Cd₂ZnS₃ [I4̄m2] was studied in AM05, where its calculated minimum direct band gap equals 1.474 eV.
Within GW (G0W0 from PBE), wurtzite AlSb [P6₃mc] (under biaxial strain of +2.4% in the (0001) plane, other dimensions fixed) is found to have a calculated minimum direct band gap of 1.144 eV. Measurements on unstrained AlSb (zincblende, F-43m) find a smallest direct gap of 2.22 eV.